First-principles data

Crystal  Symmetry  System  Theory  Result
Zr3SSe5  P3m1, No. 156  at 4 GPa  r²SCAN+D3(BJ)  lattice constant a 3.699 Å; lattice constant c 17.39 Å; density 5.645 g/cm³; mean distance to the nearest neighbour 2.635 Å; shortest distance from Zr to its first shell of neighbours 2.544 Å; longest distance from Zr to its first shell of neighbours 2.673 Å
Ba4BiSb3O10  P1, No. 1  -  r²SCAN  formation energy -2.20 eV/atom